compound & space group & case & functional & remark & result & measured \\
\hline
PtS₆F₂ & C2/m & - & hybrid DFT (HSE06) & - & computed minimum vertical band gap 2.942 eV & - \\
Sr3OS2 & P-3m1 & - & WC & - & directionally averaged hole effective mass (harmonic mean) 0.584 m0 & - \\
ordered Hf₀.₅Ti₀.₅NiGe₂ & P4mm & 10 GPa & DFT (r2SCAN) & - & density of states N(E) averaged over approximately EF ± 0.2 eV 0.617 states/eV per atom & - \\
HfNb2Ni6Ga3 & Immm & - & SevenNet-l3i5 (machine-learned potential) & - & ΔEf -0.43 eV per atom & - \\
NiB (nickel monoboride) & I4₁/amd & - & PET-OMat-S (machine-learned potential) & - & ΔEf -0.22 eV per atom & NiB (orthorhombic, Cmcm): formation enthalpy -46.4 kJ/mol (298 K) \\
NiAlGe & F-43m & - & WC & - & density of states N(E) averaged over approximately EF ± 0.2 eV 0.343 states/eV per atom; Fermi velocity averaged over the Fermi surface 8.912 10⁵ m/s & - \\
SnHf₂ & Cmmm & - & DFT (PBEsol) & without LO-TO splitting & highest optical phonon frequency at Γ 178 cm-1 & - \\
In4GaSb3As2 & R3m & - & SCAN & - & density of states N(E) averaged over approximately EF ± 0.2 eV 0.034 states/eV per atom & - \\
FeCo2Sn4 & I4/mmm & - & MACE-MPA-0 (machine-learned potential) & - & frequency of the lowest Γ-point optical mode (negative values denote imaginary frequencies) -57.18 cm-1 & - \\
ordered Sn₀.₅Ge₀.₂₅Si₀.₂₅O₂ & C2/m & - & DFT (PBEsol) & - & frequency of the lowest Γ-point optical mode (negative values denote imaginary frequencies) 121.0 cm-1; mean high-frequency relative permittivity 4.407; direction-averaged lattice contribution to the thermal conductivity at room temperature 23.23 W/m-K; direction-averaged lattice contribution to the thermal conductivity at room temperature with every element isotopically pure 23.95 W/m-K; directionally averaged long-wavelength refractive index 2.099 & - \\
WSnS₄ & R3m & - & HSE06+D3(BJ) & - & average volume per atom 18.9 Å³/atom & - \\
BiAsTe₃ & P2₁/m & - & DFT (PBEsol) & - & mean bond length between the As site and its 6 nearest neighbours 2.897 Å & - \\
Al₂CoY & Cmcm & uniaxial strain ∥ [100]: +0.5% & DFT (r2SCAN) & - & density of states N(E) averaged over approximately EF ± 0.2 eV 0.722 states/eV per atom; strain-induced change in total energy 0.196 meV/atom; axial stress under uniaxial loading (tensile positive) 0.616 GPa & - \\
Sn₂OFBr & Cmme & - & DFT (r2SCAN) & - & mean high-frequency relative permittivity 5.562; directionally averaged long-wavelength refractive index 2.358 & - \\
Zn₂AuMg & P4/mmm & - & DFT (PBEsol) & - & frequency of the lowest Γ-point optical mode (negative values denote imaginary frequencies) 86.56 cm-1; phonon-limited basal-plane resistivity at room temperature 6.359 μΩ cm; phonon contribution to the c-axis resistivity at room temperature 6.972 μΩ cm; electron-phonon coupling strength λ 0.445; 300 K electron mean free path 13.08 nm & - \\
ZnPt₂Sc₃ & P4/mmm & - & vdW-DF-C09 & - & average volume per atom 17.3 Å³/atom & - \\
3C-SiC & F-43m & +1% biaxial strain in the (111) plane & CAM-B3LYP & - & frequency of the lowest Γ-point optical mode (negative values denote imaginary frequencies) 798.1 cm-1 & - \\
KLiSO₄ & I-4 & - & DFT (PBEsol) & doubtful & directionally averaged hole effective mass (harmonic mean) 7.591 m0 & - \\
AgNaF₂ & P2₁/m & - & DFT (r2SCAN) & - & average volume per atom 13.3 Å³/atom & - \\
BiLaO₂Se & P2₁/m & ε = +3% along [001], all other strain components zero & DFT (r2SCAN) & - & frequency of the lowest Γ-point optical mode (negative values denote imaginary frequencies) 55.80 cm-1; mean high-frequency relative permittivity 6.502; directionally averaged long-wavelength refractive index 2.550 & - \\
Sc2PdLi & Immm & - & HISS & - & average volume per atom 18.5 Å³/atom & - \\
Ti₃C & R-3c & - & DFT (r2SCAN) & - & ΔEf -0.53 eV per atom & - \\
ZrRb₂F₄Cl₂ & C2/m & - & DFT (PBEsol) & without LO-TO splitting & highest optical phonon frequency at Γ 553 cm-1 & - \\
CuAuBa₂ & Fm-3m & - & hybrid DFT (HSE06) & without LO-TO splitting & highest optical phonon frequency at Γ 84 cm-1 & - \\
InGa3NP2As & Pmm2 & - & optB88-vdW & - & computed bandgap 0.00 eV & - \\
La₃YPSbBi₂ & Pm & - & PET-MAD-S 1.6 (machine-learned potential) & - & average volume per atom 32.6 Å³/atom & - \\
YTi2N3 & I4/mmm & at 4.5 GPa & DFT-LDA & - & density of states N(E) averaged over approximately EF ± 0.2 eV 0.383 states/eV per atom & - \\
In₃Al₂NAs₄ & Cm & - & DFT (PBEsol) & - & HV (empirical estimate) 5.114 GPa; polycrystalline P-wave velocity 4.729 km s⁻¹; vt (polycrystal) 2.556 km s⁻¹; elastic-constant Debye temperature TD 299.5 K & - \\
RbIr2As2 & I4/mmm & - & MS2 & - & density of states N(E) averaged over approximately EF ± 0.2 eV 0.272 states/eV per atom & - \\
Co₈Pd & I4/mmm & - & vdW-DF2 & - & magnetization M 1.50 Bohr magnetons per atom & - \\
Cu₂Au & Immm & - & DFT (r2SCAN) & - & incompressibility 159 GPa & - \\
BaNi3 & R-3m & +2% uniaxial strain along [0001], other dimensions held & PET-OMat-S (machine-learned potential) & without LO-TO splitting & highest optical phonon frequency at Γ 254 cm-1 & - \\